rhombohedral SnBiTe3 (R-3) by rVV10 -> single-crystal elastic constant C44 12.47 GPa, ν (Hill average) 0.293
SnSi3 (P-3m1), on the lattice of GeSi3 by PBEsol -> electronic density of states near the Fermi level (within about 0.2 eV) 0.143 states/eV per atom
triclinic SnPb3Cl4I4 (P1) by HSE06 -> calculated E_g 3.1 eV
CaNi4O8 (R-3m), -1.5% uniaxial strain along [0001], other dimensions held by PBEsol+SOC -> calculated E_g 0.0 eV
IrWO5 (Amm2) by PBEsol -> minimum optical phonon frequency ω_min at the Γ point (imaginary modes negative) 74.40 cm-1
InAl4Sb5 (Imm2) by r2SCAN -> a 4.420 Å, cell length b 22.10 Å, cell parameter along the c axis 6.246 Å, calculated density 4.527 g cm⁻³, mean distance to the closest neighbouring atom 2.685 Å, smallest first-neighbour distance of indium 2.801 Å
BeZnCd2Se4 (P-42m) by HSE06 -> calculated E_g 2.2 eV
orthorhombic GeSiC (Imm2), uniaxially strained by -3% along [100] by optB88-vdW -> electronic density of states near the Fermi level (within about 0.2 eV) 0.136 states/eV per atom, ΔE vs. the undeformed cell 10.07 meV/atom, uniaxial normal stress (compression negative) -5.915 GPa